{"compound": "NaSr₂UF₈", "space_group": "I4/mmm, #139", "method": "harmonic phonons (r2SCAN+U, with PBEsol+U's Born charges)", "root-mean-square displacement of F along one axis at 298 K by r2SCAN+U [Å]": 0.109, "mean frequency of F's phonons by r2SCAN+U [cm⁻¹]": 249.5}